orthorhombic Ag1 S2 Y1 (Pnma, No. 62), (100) surface, terminated by S over Y by r2SCAN meta-GGA → scalar surface stress ½ Tr f (positive if tensile) 0.2 N/m
orthorhombic Sn2 Te3 (Pnma, No. 62), (101) surface, terminated by half a layer of Te over Te, half a layer of Te and Sn by r²SCAN+rVV10 → scalar surface stress ½ Tr f (positive if tensile) 0.5 N/m
monoclinic Ca2 Ni3 O8 (C2/m, No. 12), (100) surface, terminated by Ca over 4 O by r²SCAN+U → scalar surface stress ½ Tr f (positive if tensile) -0.9 N/m
tetragonal Cu1 La2 Pt4 Si3 (P-4m2, No. 115), (112) surface, terminated by PtSi over La2Pt2CuSi by r2SCAN meta-GGA → scalar surface stress ½ Tr f (positive if tensile) 1.5 N/m
Pt2Sn3 (P63/mmc), (10-10) surface, ending in half a plane of Sn over PtSn by r2SCAN meta-GGA → scalar surface stress ½ Tr f (positive if tensile) 0.8 N/m
Eu3Al2As4 (C2/c), (10-1) surface, ending in Al over EuAs by r²SCAN+rVV10 → scalar surface stress ½ Tr f (positive if tensile) 0.2 N/m
orthorhombic Ba1 Sn1 (Cmcm, No. 63), (010) surface, terminated by Ba over Sn by r2SCAN meta-GGA → scalar surface stress ½ Tr f (positive if tensile) 0.5 N/m
body-centered cubic Au, (211) surface, terminated by Au over Au by r2SCAN meta-GGA → scalar surface stress ½ Tr f (positive if tensile) 0.5 N/m
monoclinic Nb1 O4 Zr1 (C2/m, No. 12), (001) surface, terminated by O over NbO2 by r2SCAN meta-GGA → scalar surface stress ½ Tr f (positive if tensile) 2.8 N/m
orthorhombic As1 Cd1 P1 Sn1 (I2_12_12_1, No. 24), (001) surface, terminated by half a layer of As over Sn by r²SCAN+rVV10 → scalar surface stress ½ Tr f (positive if tensile) 1.1 N/m
tetragonal Ag2 Cu1 Ge1 S4 (I-4, No. 82), (110) surface, terminated by half a layer of AgCu over S by r2SCAN meta-GGA → scalar surface stress ½ Tr f (positive if tensile) 0.0 N/m
β-Nb2C (P-31m, No. 162), (10-11) surface, terminated by Nb over Nb and C by r2SCAN meta-GGA → scalar surface stress ½ Tr f (positive if tensile) 1.4 N/m
Nb4NiSi (P4/mcc), (001) surface, ending in half a plane of NiSi over 4 Nb by r2SCAN meta-GGA → scalar surface stress ½ Tr f (positive if tensile) 2.1 N/m
monoclinic C6 Hf5 Nb1 (C2/m, No. 12), (010) surface, terminated by Hf2C2 over HfNbC2 by r2SCAN meta-GGA → scalar surface stress ½ Tr f (positive if tensile) 1.0 N/m
orthorhombic Er1 Rh3 Si2 (Imma, No. 74), (101) surface, terminated by half a layer of Rh over 2 Si by r2SCAN meta-GGA → scalar surface stress ½ Tr f (positive if tensile) 1.7 N/m
triclinic Ag2 F5 (P-1, No. 2), (10-2) surface, terminated by F over F and F by r2SCAN meta-GGA → scalar surface stress ½ Tr f (positive if tensile) 0.5 N/m
Sr3CoIrO6 (R-3c), (11-20) surface, ending in 2 Sr over 2 O by r2SCAN meta-GGA → scalar surface stress ½ Tr f (positive if tensile) 1.4 N/m
Y12Ni6Sn (Im-3), (100) surface, ending in 4 Y over Ni by r2SCAN meta-GGA → scalar surface stress ½ Tr f (positive if tensile) 0.4 N/m
rhombohedral C3 N2 Zr5 (R-3m, No. 166), (10-110) surface, terminated by C3 N2 Zr5 over C3 N2 Zr5 by r2SCAN meta-GGA → scalar surface stress ½ Tr f (positive if tensile) 2.4 N/m
DyCu4Ag (F-43m), (110) surface, ending in half a plane of Cu over DyCu2Ag by r2SCAN meta-GGA → scalar surface stress ½ Tr f (positive if tensile) 1.0 N/m
TaH (Cccm), (110) surface, ending in half a plane of Ta over TaH2 by r2SCAN meta-GGA → scalar surface stress ½ Tr f (positive if tensile) 2.0 N/m
rhombohedral Ga1 O2 V1 (R-3m, No. 166), (01-15) surface, terminated by half a layer of Ga over O by r2SCAN meta-GGA → scalar surface stress ½ Tr f (positive if tensile) -1.0 N/m
monoclinic Bi1 Cu1 O2 (P2_1/m, No. 11), (11-2) surface, terminated by BiO over CuO by r²SCAN+rVV10 → scalar surface stress ½ Tr f (positive if tensile) -0.4 N/m
orthorhombic PtSi, (100) surface, terminated by Si over 2 Pt by r2SCAN meta-GGA → scalar surface stress ½ Tr f (positive if tensile) 3.0 N/m